Computed values

Task: estimate the PBEsol at r2SCAN's lattice result for Zr substituting for Al complexed with a H interstitial defect in alpha-aluminum oxide (space group R-3c) (charge -2, C3 symmetry).
Answer: H-Al bond distance at the defect site 1.649 Å

Q: What does rev-vdW-DF2//r2SCAN+rVV10 give for AsH3 adsorbed on dehydrated surface of amorphous SiO2 bearing strained, exposed Si centers and 1.4 free OH groups per square nanometer (1.45 nm² cell) (remark: not checked against measurements; one patch of a glass that a learned potential made; the slab has a lower form)?
A: The E_ads of the molecule (negative = bound) is -0.36 eV.

Task: estimate the ωB97M-V without VV10//ωB97X-D3(BJ) result for gaseous InH2(tBu) (name: (tert-butyl)dihydridoindium) (remark: not checked against measurements).
Answer: average static electronic dipole polarizability 13.7 Å^3

Q: What does HSE06 on r2SCAN geometries give for an In atom (bonded to 6 O; 3.60 Å from the defect) at an O vacancy (charge 0; the missing O was bonded to 1 In, 1 Ga and 2 Zn; nearest metals Ga at 1.6 Å, Zn at 1.9 Å, Zn at 2.5 Å, In at 2.5 Å and Ga at 3.5 Å) in amorphous InGaZnO4 cooled from the melt at 3 K/ps (remark: such values missed their lab check, which had only other elements; a learned potential made the glass)?
A: The ¹¹⁵In nuclear quadrupole coupling constant (C_Q) is -141 MHz.

Task: estimate the HSE06-D3(BJ)//r2SCAN+rVV10 result for the etch step (*Ge)(*GeH)2GeH + HF(g) → (*Ge)(*GeH)GeHF + *GeH2 (HF breaking the Ge-Ge chain bond) on Ge(110), with one H on each top Ge atom (1.36 nm² cell) (remark: r2SCAN+rVV10 missed its lab check on barriers).
Answer: E_act (adsorbed reactants → TS) 2.08 eV, E(TS) − E(separated reactants) 1.94 eV and reverse barrier height 1.24 eV

Q: What does CCSD(T)//ωB97X-D3(BJ) give for gas-phase negative ion formation via e⁻ + CH2FO → HCHO + F⁻ (parent molecule: fluoromethoxy radical) (remark: not checked against measurements)?
A: The 0 K thermochemical threshold energy is -1.60 eV.

Q: What does PBEsol ΔSCF on r2SCAN+rVV10 geometries give for a surface Ni atom (bonded to 5 Si, and to Al of the adsorbate; 0.1 Å below the adsorbate-free surface's top heavy atom) beside reacted AlMe2Cl (split into CH3AlCl (on Ni and Si) and CH3 (on Si)) on bare NiSi(010), in the setting Pnma, whose b is the shortest axis (coverage 0.89 per nm²) (remark: its lab check passed, but had no case like this; the thin slab distorts; the surface is metastable, as it has a lower form; other products may be lower)?
A: The ΔBE(Ni 2p3/2) vs. the substrate peak is -0.43 eV.

Task: estimate the RPBE//rev-vdW-DF2 result for the reaction cyclo[C(CH2CH3)(O)CHCHCHCH]* → (EtCp)* + O* on Ru(10-15).
Answer: barrier height from the adsorbed reactant to the transition state 0.20 eV

Task: estimate the rev-vdW-DF2//r2SCAN+rVV10 result for the removal of one surface atom as SiH2(g) on initially bare Si(100), with buckled dimers (p(2×2)), after adsorbing 1.7 H per nm² (1.18 nm² cell) (remark: not checked against measurements; an upper bound).
Answer: lowest removal energy found among the sites, with any ligands supplied by the surface 5.81 eV

Task: estimate the RPBE//rev-vdW-DF2 result for the dissociation of adsorbed CH2N into adsorbed HCN and H on the N/Ti-terminated TiN(100) surface (remark: not checked against measurements).
Answer: energy change of the surface reaction, each species adsorbed on its own 1.15 eV

Task: estimate the rev-vdW-DF2 result for the reaction between adsorbed Rh(acac)2 and one oxygen adatom on Rh(211) yielding surface-bound Rh(CH3C(O)CHC(CH2)O)(acac) and OH species (acac: acetylacetonate) (remark: the barrier may be too low, as DFT didn't follow the whole path).
Answer: breaking C-H bond distance at the TS 1.50 Å, hydrogen-oxygen distance in the activated complex (bond being formed) 1.15 Å, magnitude of the imaginary frequency at the transition state in the rigid-slab approximation 929 cm^-1, Q_ads^TS (Bader, net) -1.30 e and ZPE correction to the forward barrier -0.14 eV

Task: estimate the GGA-PBEsol result for rutile-structured TiO2 ((101) film clamped to the lattice of RuO2, space group P21/c, the ideal rutile cell's axes, single domain at 0 K and fixed strain) (remark: the same calculation in r2SCAN+rVV10 missed its lab check; functionals disagree over twofold along one direction; undoped rutile TiO2 comes out much too soft).
Answer: mean static relative permittivity 364, out-of-plane static κ 630, static k-value in the a direction 370, zero-frequency dielectric constant for E ∥ b 191 and static permittivity ε_c 530

Task: estimate the r2SCAN+rVV10 result for the reaction O-H* + Ru(dmpd)2 → O-Ru(dmpd)* + Hdmpd (Ru(dmpd)2 = bis(2,4-dimethylpentadienyl)ruthenium) on a-TiO2 with an OH site density of 4.1 sites/nm² (1.46 nm² cell) (remark: not checked against measurements; one patch of a glass that a learned potential made).
Answer: reaction energy to the adsorbed products, relative to the separated reactants -1.46 eV, net reaction energy with reactants and products at infinite separation 0.56 eV and E_des of the gaseous product 2.02 eV

Q: What does r2SCAN+rVV10 give for Zr-alloyed SrTiO3 perovskite with 4 Zr on the Ti sublattice per 8 formula units (one quasi-random cell, stress-free, space group Cc) (remark: not checked against measurements)?
A: The ⟨Sr–X⟩ bond length is 2.720 Å, the shortest bond distance involving strontium is 2.466 Å, the effective number of nearest neighbors around Sr is 9.6, the maximum Sr displacement from the ideal position is 0.16 Å, the ⟨Ti–X⟩ bond length is 1.951 Å and the shortest bond distance involving titanium is 1.847 Å.

Task: estimate the HSE06 on r2SCAN+rVV10 geometries result for As-for-N substitution at the (21-30) 180° domain wall of wurtzite-structure AlN (an IDB* with a kink every 2½ cells, whose step moves those kinks, charge 0, one defect per 82 Å² of wall) (remark: not checked against measurements; a deeper place may be missing).
Answer: E_b to the domain wall (positive if attractive) 0.067 eV

Q: What does r2SCAN + a Boltzmann size-effect model give for PdCd (space group P4/mmm) ((001) top surface, current along [100], single crystal with fully diffuse surfaces) (remark: not checked against measurements; its bulk resistivity comes from a calculation that missed its lab check)?
A: The electrical resistivity at T = 295 K for a square cross-section interconnect line with 5 nm width is 45.9 micro-ohm cm, the electrical resistivity at T = 295 K for a square cross-section interconnect line with 10 nm width is 25.4 micro-ohm cm and the electrical resistivity at T = 295 K for a square cross-section interconnect line with 20 nm width is 14.8 micro-ohm cm.

Q: What does PBEsol on r2SCAN+rVV10 geometries give for a polar o-phase (Pca21) Hf0.5Zr0.5O2 (001) layer between two grounded Si-terminated MoSi2 (001) contacts (8 cation planes thick, ordered alloy, tetragonal MoSi2 strained to fit the film, abrupt single-domain model, polarization counted from cubic fluorite, polarized from bottom to top, with one O vacancy in the outermost layer at the top interface, one per 53 Å², neutral cell) (remark: not checked against measurements)?
A: The uncorrected vacancy formation energy referenced to O2 at 0 K is 4.30 eV.

Task: estimate the rev-vdW-DF2 result for Rh(CH3C(O)CHC(CH2)O)(acac)2 adsorbed on Si-terminated MnP-type RhSi(011) (axes b < a < c) (acac: acetylacetonate) (remark: this method missed its lab check).
Answer: formation energy referenced to solid Rh and gas-phase CH4, H2O and H2 13.31 eV

Task: estimate the DFT-LDA result for 8-layer WS2 with AbA BcB CaC AbA BcB CaC AbA BcB stacking (sites lettered from the bottom, anions in capitals) (remark: not checked against measurements).
Answer: ΔV (electrostatic potential averaged over atomic sites, layer 2 − layer 1, counted from the bottom) -66.6 mV, ΔV (electrostatic potential averaged over atomic sites, layer 3 − layer 2, counted from the bottom) -79.0 mV, ΔV (electrostatic potential averaged over atomic sites, layer 4 − layer 3, counted from the bottom) -79.2 mV, ΔV (electrostatic potential averaged over atomic sites, layer 5 − layer 4, counted from the bottom) -79.5 mV, ΔV (electrostatic potential averaged over atomic sites, layer 6 − layer 5, counted from the bottom) -79.4 mV and ΔV (electrostatic potential averaged over atomic sites, layer 7 − layer 6, counted from the bottom) -79.2 mV

Q: What does r2SCAN+rVV10//rev-vdW-DF2 give for BHN(C(CH3)(NCH(CH3)2))(CH(CH3)2)* → BN(C(CH3)(NCH(CH3)2))(CH(CH3)2)* + H* on Cu(111) (remark: the same calculation in rev-vdW-DF2 missed its lab check)?
A: The barrier height from the adsorbed reactant to the transition state is 0.31 eV.

Q: What does r²SCAN give for an O atom (bonded to 1 In and 3 Zn; 2.92 Å from the defect) at an O vacancy holding one H (charge +1; as H on metal; the missing O was bonded to 3 In and 1 Zn; nearest metals Zn at 2.0 Å, In at 2.1 Å, In at 2.2 Å, In at 2.7 Å and Zn at 2.8 Å) in amorphous In-Zn oxide (In:Zn = 1:3) (remark: such values missed their lab check; a learned potential made the glass)?
A: The NQCC C_Q for ¹⁷O is 3.24 MHz and the quadrupole asymmetry parameter η is 0.36.

Q: What does r²SCAN give for Mg substituting for Ti in Al3Ti (titanium trialuminide) (space group I4/mmm) (D022 structure) (remark: not checked against measurements)?
A: The formation energy above that of the most favorable Mg site, at the Al-rich extreme where the formation energy of a native defect falls to zero is 0.00 eV, the formation energy above that of the most favorable Mg site, at the Ti-rich extreme where the formation energy of a native defect falls to zero is 1.37 eV and the formation energy relative to the most stable Mg site, at the midpoint of the chemical potential range is 0.05 eV.

Task: estimate the HSE result for Fe substituting for Hf in monoclinic hafnia (net spin 4 μB at charge 0 and 5 μB at charge -1) (remark: the spin is unsure; such barriers missed their lab check, and real ones can be far lower).
Answer: classical electron capture barrier at charge 0 from the configuration coordinate diagram 2.25 eV

Q: What does r2SCAN + Boltzmann transport with a constant mean free path give for Ca2Pd3Sb4 (space group I4/mmm) (r2SCAN structure) (remark: this method missed its lab check; may not be converged; so anisotropic that a polycrystal's value can lie far from the mean)?
A: The Hall carrier density at 295 K from the absolute value of the average Hall coefficient is 2.76 ×10²² cm⁻³ and the 295 K Hall mobility per nm of MFP is 1.13 cm2/V·s.